DFT results

V2NiO6 (space group C2/c, #15), (110) facet / r2SCAN+U+rVV10 / ionization potential (IP) 8.6 eV
TaRbO3 (space group R-3, #148), (0001) facet / r²SCAN / ionization potential (IP) 3.9 eV
K3Ca2F7 (space group I4/mmm), (001) surface / r2SCAN+rVV10 / ionization potential (IP) 7.2 eV
CuBa2O2I (space group P2_1/m, #11), (001) facet / r²SCAN / ionization potential (IP) 3.9 eV
CuYBaS3 (space group Cmcm, #63), (130) facet / r2SCAN+rVV10 / ionization potential (IP) 4.0 eV
Mg2OS (space group Pmmn, #59), (001) facet / r²SCAN / ionization potential (IP) 5.5 eV
ErBa2O3Cl (space group P4/nmm, #129), (001) facet / r²SCAN (remark: 4f levels left out) / ionization potential (IP) 5.9 eV
W2MnLi2O8 (space group P-1, #2), (1-21) facet / r2SCAN+U / ionization potential (IP) 6.3 eV
melilite-type MgBa2Ge2O7, (101) facet / r²SCAN / ionization potential (IP) 5.4 eV
ZrGa24Ge5O48 (space group P2/m, #10), (101) facet / r²SCAN / ionization potential (IP) 7.8 eV
MnGeI4 (space group C2/m, #12), (100) facet / r2SCAN+rVV10 / ionization potential (IP) 5.9 eV
BaCu2GeTe4 (space group Ama2), (110) surface / r2SCAN+rVV10 / ionization potential (IP) 4.9 eV